DFT results

Formula, System, Method, Density of states within about 0.4 eV of the Fermi level [states/eV per atom]
Nb4Se3S5, sheet, GFN1-xTB (tight binding), 0.975